Calculated properties

We ran r2SCAN+rVV10 shifted to the HSE06 gap on RbScSiSe₄ (P2₁/m, no. 11) and found that its n(589 nm) at 29° from c is 2.44, its index of refraction for b-polarized light (589 nm) is 2.57 and its principal refractive index at 589 nm (10° from a) is 2.65.

We ran r2SCAN+U shifted to the HSE06 gap on SrCd₂MnF₈ (I-4, no. 82) and found that its n(E ⊥ c) at 589 nm is 1.55 and its RI at 589 nm (along c) is 1.56.

When Li₇Sn₃ (P2₁/m, no. 11) is calculated with r2SCAN, the real part ε_1 of the complex permittivity for 633 nm light is 4.8 and the imaginary part of the relative permittivity at 633 nm is 15.

When LaPdAgGe2 (I-4m2) is calculated with r2SCAN, the heat of formation is -0.7 eV per atom.

We ran r2SCAN on Ca₂AgGe (P4/mmm, no. 123) and found that its EFG V_zz (Ge) is -11.2 ×10²¹ V/m², its EFG asymmetry (Ge) is 0.00, its magnitude of the Ge quadrupole coupling constant is 53.2 MHz and its highest pure quadrupole resonance frequency of germanium is 8.86 MHz.

We ran r2SCAN on Fe₆CoIr (Cmmm, no. 65) and found that its absorption cross section per unit volume of a small sphere in water from 400 to 700 nm is 14 μm²/μm³ and its absorption cross section per unit volume of a small sphere in water from 700 to 1350 nm is 5.0 μm²/μm³.

When Sc₃Co₂IrSn₃ (P-62m, no. 189) is calculated with r2SCAN, the slope of ln(magnetic moment) vs. ln(volume) is 1.53 and the bulk modulus of elasticity is 106 GPa.

When LaBeThN₃ (P2₁/m, no. 11) is calculated with r2SCAN, the 5f-projected electron count per Th site in the occupied bands is 0.7, the occupied Th 5f band center relative to the valence band maximum is -1.40 eV, the 2p-projected electron count per N site in the occupied bands is 4.0 and the occupied N 2p band center relative to the valence band maximum is -1.88 eV.

When BaLaAg₅Al₅ (Pmmm, no. 47) is calculated with r2SCAN, the density of states at the Fermi level is 0.38 per eV per atom.

When BaBe₂AsP (I4mm, no. 107) is calculated with r2SCAN, the magnitude of the Be quadrupole coupling constant is 0.024 MHz, the highest pure quadrupole resonance frequency of beryllium is 0.013 MHz, the EFG V_zz (As) is -0.172 ×10²¹ V/m², the EFG asymmetry (As) is 0.00, the magnitude of the As quadrupole coupling constant is 1.30 MHz and the highest pure quadrupole resonance frequency of arsenic is 0.648 MHz.

When RhZnIn (Cmcm, no. 63) is calculated with r2SCAN, the 4d-projected electron count per Rh site in the occupied bands is 8.6, the occupied Rh 4d band center relative to the Fermi level is -2.31 eV, the 3d-projected electron count per Zn site in the occupied bands is 10, the occupied Zn 3d band center relative to the Fermi level is -7.41 eV, the 5s-projected electron count per In site in the occupied bands is 1.2 and the occupied In 5s band center relative to the Fermi level is -5.93 eV.

When CsSnVBr₆ (P312, no. 149) is calculated with r2SCAN+U+rVV10, the electron band mass is 40.00 mₑ.